{"formula": "gas-phase formation of Mo(OOH)F4 and HF from MoF5 and H2O2 by protonolysis", "xc": "ωB97X-D3(BJ)", "doublet TS entropy relative to isolated reactants (T = 298 K, p = 1 bar) [J/(mol K)]": -176.0, "zero-point energy correction to the activation enthalpy from separated reactants (doublet pathway) [kJ/mol]": -2.6}
{"formula": "vapour-phase abstraction Al(CH3CH(CH3)O)(CH3)2 + NH2 → Al(CH3CH(CH2)O)(CH3)2 + NH3", "xc": "ωB97X-D3(BJ)", "doublet TS entropy relative to isolated reactants (T = 298 K, p = 1 bar) [J/(mol K)]": -183.9, "zero-point energy correction to the activation enthalpy from separated reactants (doublet pathway) [kJ/mol]": 3.2}
{"formula": "NiCl2 + CH3CH2I → Ni(C2H5)Cl2I (gas phase, oxidative addition)", "xc": "ωB97X-D3(BJ)", "triplet-path activation entropy from the free reactants (298 K, 1 bar) [J/(mol K)]": -149.1, "zero-point component of ΔH‡ for the S = 1 pathway vs. separated reactants [kJ/mol]": -0.9}
{"formula": "ligand-exchange pathway from SnCl2 + SiH2I2 to SnClI + SiH2ClI in the gas phase", "xc": "ωB97X-D3(BJ)", "activation entropy at 298 K and 1 bar relative to the separated reactants on the singlet surface [J/(mol K)]": -178.4, "ΔZPE‡ (singlet, relative to separated reactants) [kJ/mol]": 3.2}
{"formula": "ReF6 + Si2Cl6 → Re(SiCl3)F5 + SiCl3F (silylation, gas phase)", "xc": "ωB97X-D3(BJ)", "doublet TS entropy relative to isolated reactants (T = 298 K, p = 1 bar) [J/(mol K)]": -192.2, "zero-point energy correction to the activation enthalpy from separated reactants (doublet pathway) [kJ/mol]": 6.1}
{"formula": "gas-phase protolysis Co(Me-amd)2 + N2H4 → Co(Me-amd)(NH2NH) + HMe-amd", "case": "HMe-amd: N,N'-dimethylacetamidine, Me-amd: N,N'-dimethylacetamidinate", "xc": "ωB97X-D3(BJ)", "activation entropy at 298 K and 1 bar from separated reactants, quartet path [J/(mol K)]": -162.6, "zero-point contribution to the activation enthalpy from separated reactants, quartet path [kJ/mol]": -4.3}
{"formula": "gas-phase protolysis MoCp2Cl2 + HI → MoCp2ClI + HCl", "xc": "ωB97X-D3(BJ)", "remark": "spin-contaminated", "activation entropy at 298 K and 1 bar relative to the separated reactants on the singlet surface [J/(mol K)]": -141.8, "ΔZPE‡ (singlet, relative to separated reactants) [kJ/mol]": 3.2}
{"formula": "ligand-exchange pathway from SiBr4 + Ga(CH3)3 to SiBr3CH3 + Ga(CH3)2Br in the gas phase", "xc": "ωB97X-D3(BJ)", "activation entropy at 298 K and 1 bar relative to the separated reactants on the singlet surface [J/(mol K)]": -186.4, "ΔZPE‡ (singlet, relative to separated reactants) [kJ/mol]": 8.1}
{"formula": "SiHCl3 + GeH2 → GeH3SiCl3 (insertion, gas phase)", "xc": "ωB97X-D3(BJ)", "activation entropy at 298 K and 1 bar relative to the separated reactants on the singlet surface [J/(mol K)]": -152.8, "ΔZPE‡ (singlet, relative to separated reactants) [kJ/mol]": 5.4}
{"formula": "gas-phase reaction Ti(C5Me5)H(OMe)2 → Ti(C5Me5)(OMe) + MeOH", "xc": "PBE0-D3(BJ)", "remark": "not checked against measurements; the saddle lies below the separated products; the products need a change of spin", "one-step activation entropy at 298 K and 1 bar [J/(mol K)]": 7}
{"formula": "the gas-phase abstraction B(CH3)3 + Br → B(CH2)(CH3)2 + HBr", "xc": "ωB97X-D3(BJ)", "doublet TS entropy relative to isolated reactants (T = 298 K, p = 1 bar) [J/(mol K)]": -108.8, "zero-point energy correction to the activation enthalpy from separated reactants (doublet pathway) [kJ/mol]": -15.4}
{"formula": "gas-phase formation of SiCl2(OCH3)2 and HCl from SiCl3OCH3 and CH3OH by protonolysis", "xc": "ωB97X-D3(BJ)", "activation entropy at 298 K and 1 bar relative to the separated reactants on the singlet surface [J/(mol K)]": -178.6, "ΔZPE‡ (singlet, relative to separated reactants) [kJ/mol]": 3.1}
{"formula": "the gas-phase ligand exchange Ti(CH3)Cl3 + AlCl3 → TiCl4 + Al(CH3)Cl2", "xc": "ωB97X-D3(BJ)", "activation entropy at 298 K and 1 bar relative to the separated reactants on the singlet surface [J/(mol K)]": -166.8, "ΔZPE‡ (singlet, relative to separated reactants) [kJ/mol]": 4.3}
{"formula": "gas-phase addition Mo((CH3)3CN)2Cl2 + Si2H6 → Mo(SiH3NC(CH3)3)((CH3)3CN)(SiH3)Cl2", "xc": "ωB97X-D3(BJ)", "activation entropy at 298 K and 1 bar relative to the separated reactants on the singlet surface [J/(mol K)]": -194.1, "ΔZPE‡ (singlet, relative to separated reactants) [kJ/mol]": 10.3}
{"formula": "gas-phase protolysis MnCp2 + HCl → MnCpCl + CpH", "xc": "ωB97X-D3(BJ)", "remark": "a ground state's spin is unsure", "activation entropy at 298 K and 1 bar (from separated reactants, sextet path) [J/(mol K)]": -140.5, "zero-point contribution to the activation enthalpy (from separated reactants, sextet path) [kJ/mol]": 2.9}
{"formula": "gas-phase reaction Mo(cyclo[CH2CHCHCHCHCHCH])(CO)2 + Si(OH)3(Si(OH)3) → Mo(cyclo[CH2CHCHCHCHCHCH])(Si(OH)3)2(CO)2", "case": "second reactant: a molecular model of an oxygen vacancy, which is an Si-Si bond; surface modeled: silica", "xc": "ωB97X-D3(BJ)", "remark": "another of the model's groups binds in the highest saddle, which may lie too low", "activation entropy at 298 K and 1 bar relative to the separated reactants on the singlet surface [J/(mol K)]": -237.7, "ΔZPE‡ (singlet, relative to separated reactants) [kJ/mol]": 11.1}
{"formula": "VOCl3 + SiHCl3 → VO(SiCl3)Cl2 + HCl (silylation, gas phase)", "xc": "ωB97X-D3(BJ)", "activation entropy at 298 K and 1 bar relative to the separated reactants on the singlet surface [J/(mol K)]": -162.4, "ΔZPE‡ (singlet, relative to separated reactants) [kJ/mol]": -6.5}
{"formula": "the gas-phase protolysis In(CH3)3 + CH3C(O)OH → In(CH3C(O)O)(CH3)2 + CH4", "xc": "ωB97X-D3(BJ)", "activation entropy at 298 K and 1 bar relative to the separated reactants on the singlet surface [J/(mol K)]": -181.1, "ΔZPE‡ (singlet, relative to separated reactants) [kJ/mol]": -5.1}
{"formula": "the gas-phase protolysis WO(OH)2F2 + H2O → WO(OH)3F + HF", "xc": "ωB97X-D3(BJ)", "activation entropy at 298 K and 1 bar relative to the separated reactants on the singlet surface [J/(mol K)]": -168.4, "ΔZPE‡ (singlet, relative to separated reactants) [kJ/mol]": 3.0}
{"formula": "the gas-phase protolysis Si(CH3)4 + CH3C(O)OH → Si(CH3)3(OC(CH3)(O)) + CH4", "xc": "ωB97X-D3(BJ)", "activation entropy at 298 K and 1 bar relative to the separated reactants on the singlet surface [J/(mol K)]": -168.2, "ΔZPE‡ (singlet, relative to separated reactants) [kJ/mol]": -3.5}
{"formula": "the gas-phase ligand exchange BBr3 + GeH4 → BHBr2 + GeH3Br", "xc": "ωB97X-D3(BJ)", "activation entropy at 298 K and 1 bar relative to the separated reactants on the singlet surface [J/(mol K)]": -140.0, "ΔZPE‡ (singlet, relative to separated reactants) [kJ/mol]": 10.0}
{"formula": "gas-phase insertion SiH(N(CH3)2)3 + SiF2 → CH3N(CH3)Si(N(CH3)2)(SiHF2)N(CH3)CH3", "xc": "ωB97X-D3(BJ)", "activation entropy at 298 K and 1 bar relative to the separated reactants on the singlet surface [J/(mol K)]": -172.5, "ΔZPE‡ (singlet, relative to separated reactants) [kJ/mol]": 4.4}
{"formula": "IrH(PF3)3 + CH3CH2I → IrH(C2H5)I(PF3)3 (gas phase, oxidative addition)", "xc": "ωB97X-D3(BJ)", "activation entropy at 298 K and 1 bar relative to the separated reactants on the singlet surface [J/(mol K)]": -197.7, "ΔZPE‡ (singlet, relative to separated reactants) [kJ/mol]": 1.7}
{"formula": "SiCl(CH3)3 + SiF2 → CH3SiCl(CH3)SiF2CH3 (insertion, gas phase)", "xc": "ωB97X-D3(BJ)", "activation entropy at 298 K and 1 bar relative to the separated reactants on the singlet surface [J/(mol K)]": -170.7, "ΔZPE‡ (singlet, relative to separated reactants) [kJ/mol]": 5.2}
{"formula": "the gas-phase ligand exchange Ni(CH2CHCH2)Cp + GeH4 → NiHCp + GeH3CH2CHCH2", "xc": "ωB97X-D3(BJ)", "triplet-path activation entropy from the free reactants (298 K, 1 bar) [J/(mol K)]": -139.5, "zero-point component of ΔH‡ for the S = 1 pathway vs. separated reactants [kJ/mol]": 2.8}
{"formula": "Ir(CH2CHCH2)(CO)2 + SiH4 → IrH(CH2CHCH2)(SiH3)(CO)2 (gas phase, oxidative addition)", "xc": "ωB97X-D3(BJ)", "activation entropy at 298 K and 1 bar relative to the separated reactants on the singlet surface [J/(mol K)]": -127.9, "ΔZPE‡ (singlet, relative to separated reactants) [kJ/mol]": 3.3}